DFT results

Compound	Symmetry	System	Theory	Result
orthorhombic triiron boride	Pnma, #62	(1 0 1)-oriented surface	r2SCAN	surface energy γ 2.67 J/m2
cubic perovskite potassium magnesium hydride	-	(1 0 0)-oriented surface	r2SCAN	surface energy γ 0.46 J/m2
AgCd2GaTe4	I-42m, #121	-	r2SCAN+rVV10	shear modulus 15 GPa; elastic modulus (E) 41 GPa
Pt5SiSb	P4/mmm, #123	(1 0 2)-oriented surface	r2SCAN	surface energy γ 1.10 J/m2